First-principles data

Ca2MoO4 (space group Pbca) / r2SCAN+U / mass density 4.31 g/cc / signed distance to the hull of all other phases (positive above) 22 meV per atom
MgNi2O3(O2) (space group Cmcm), (041) surface / r2SCAN / workfunction 4.9 eV
HfGeTe4 (space group Cmc21) / rev-vdW-DF2 / net spin moment 0.0 Bohr magnetons per atom
Ca2HfO4 (space group Pbam) / r2SCAN / ε_elec from r2SCAN 3.74
Rb3As2Cl9 (space group Pnma) / r2SCAN+rVV10 / net spin moment 0.0 Bohr magnetons per atom
SiO2 (space group Fd-3m) / HSE06 / formation energy -2.9 eV/atom; vs experiment: formation enthalpy = -905.5 kJ/mol (high cristobalite, 298 K)
Ni2BiTe (space group P-6m2) / r2SCAN+rVV10 / mass density 10.20 g/cc / signed distance to the hull of all other phases (positive above) 34 meV per atom / crystal binding energy relative to isolated atoms 3.79 eV/atom / DOS at EF 0.63 per eV per atom
Pb4SnTeS4 (space group R3m) / HSE06+D3 / V/N 26 Å3/atom
Ta2SbO6F (space group Imma) / r2SCAN+rVV10 / formation energy -2.6 eV/atom
FeHf7Zr8O32 (space group I-42m) / r2SCAN / V/N 11 Å3/atom
Fe3CoGa (space group R-3m) / r2SCAN+rVV10 / net spin moment 1.8 Bohr magnetons per atom
IrGa3 (space group P42/mnm), interstitial H / r2SCAN / change in cell volume induced by one extra hydrogen atom 4.5 Å³ / net cell magnetic moment change ΔM for one added H atom 0.00 μB